Calculations on Nb6PdGa [P3] with MACE-MPA-0 (machine-learned potential) yield a compression modulus of 146 GPa.

Calculations on NiCo4InSe8 [#216] with DFT-PBEsol yield a compression modulus of 103 GPa.

Calculations on InSc2CSn [#123] with PET-OMAD-S (machine-learned potential) yield a compression modulus of 91 GPa.

Calculations on RhCoMo4 [#216] with DFT-HSE06 yield a compression modulus of 211 GPa.

With PET-MAD-S 1.6 (machine-learned potential), we obtain for Al2ZnGeN4 [#121] a compression modulus of 194 GPa.

With BEEF-vdW, we obtain for PbSn2MgTe4 [#10] (using the MgSn2CdTe4 cell parameters) a compression modulus of 48 GPa.

When Pd (Fm-3m) is measured, the bulk modulus is 180.8 GPa (fcc). With DFT-r2SCAN, we obtain for Pd (remark: doubtful: the differences between the cells may be largely numerical noise or rounding) a compression modulus of 186 GPa.

With DFT-PBEsol, we obtain for La2CoNiC [P4/mmm] a compression modulus of 101 GPa.

Calculations on K3RbI4 [#65] with SevenNet-0 (machine-learned potential) yield a compression modulus of 11 GPa.

With DFT-PBEsol, we obtain for Ga3Ti [#221] a compression modulus of 105 GPa.

Calculations on Cr5Ge [#65] with SevenNet-l3i5 (machine-learned potential) yield a compression modulus of 197 GPa.

With DFT-PBEsol, we obtain for MoZr3CN3 [#123] a compression modulus of 280 GPa.

With vdW-DF3-opt2, we obtain for SrBa2Br6 [#189] a compression modulus of 34 GPa.

Calculations on BiPt [#194] (using the PtSb cell parameters) with DFT-r2SCAN yield a compression modulus of 187 GPa.

With MACE-MPA-0 (machine-learned potential), we obtain for Sn5GeC4 [#8] a compression modulus of 98 GPa.

Calculations on PbIn2C [#194] with PET-OMAD-S (machine-learned potential) yield a compression modulus of 62 GPa.

Calculations on PtIr2Zr [#123] with DFT-r2SCAN yield a compression modulus of 277 GPa.

With DFT-HSE06, we obtain for MnCo [#123] (using the IrMn cell parameters) (remark: doubtful) a compression modulus of 77 GPa.

Calculations on Zn5CdCuO7 [#160] with MACE-MPA-0 (machine-learned potential) yield a compression modulus of 119 GPa.

With DFT-r2SCAN, we obtain for CdMgZn2Ca2Ba [#160] a compression modulus of 24 GPa.

Calculations on ZrCrIr6 [P4/mmm] with MACE-MPA-0 (machine-learned potential) yield a compression modulus of 295 GPa.

Calculations on YScSe [P4/nmm] with DFT-r2SCAN yield a compression modulus of 77 GPa.

With SevenNet-l3i5 (machine-learned potential), we obtain for Al3ReZr3Si2 [#189] a compression modulus of 136 GPa.

Calculations on K2MnBr4 [I4/mmm] with DFT-r2SCAN (remark: not the ground state) yield a compression modulus of 20 GPa.

With r2SCAN+D3(BJ), we obtain for C24H15F6O8PSe8 [#2] a compression modulus of 17 GPa.

Calculations on MoTa [#227] with DFT-r2SCAN yield a compression modulus of 237 GPa.

Calculations on Fe2NbV3 [#123] with DFT-PBEsol yield a compression modulus of 209 GPa.

Calculations on α′-Ag3In [Pm-3m] with PET-OMAD-S (machine-learned potential) yield a compression modulus of 94 GPa.

Calculations on Pt3MoTi4 [#123] with PET-OMat-S (machine-learned potential) yield a compression modulus of 179 GPa.

With MACE-MPA-0 (machine-learned potential), we obtain for AgCo4 [#166] a compression modulus of 158 GPa.

Calculations on AlTeF [P-1] with r2SCAN+D3(BJ) yield a compression modulus of 23 GPa.

Calculations on W4AlGeC2 [P-6m2] with DFT-PBEsol yield a compression modulus of 228 GPa.